First-principles data

BeCd$_{3}$Te$_{4}$ (I$\bar{4}$2m) | DFT-r2SCAN (remark: without LO-TO splitting) | ω$_{max}$(Γ) 411 cm⁻¹